DFT-r2SCAN gives AuRhZr2 (Amm2) a width of the hyperbolic region of 0.00 eV and an average interband ε₂ between 800 and 2500 nm of 45.
r²SCAN+U shifted to the HSE06 gap predicts that CdCo4O8 (C2/m) has a RI (long-wavelength limit) of 2.47, a high-frequency dielectric constant of 6.09, an index of refraction at 589 nm of 2.71, a long-wavelength birefringence of 0.403, an optical anisotropy Δn (589 nm) of 0.561 and an absorption threshold for vertical transitions at α = 1 μm⁻¹ of 2.47 eV.
r²SCAN+U gives V2FeO6 (C2/m) a modulus of elasticity in shear of 38.3 GPa, a Young's modulus of 93.3 GPa, a Poisson ratio (ν) of 0.22, a density of 4.13 g/cm3, an incompressibility K of 23.5 GPa and a universal elastic anisotropy index of 6.5.
DFT-r2SCAN gives Cu2ScLaAs4 (P4mm) a calculated band gap of 0.00 eV.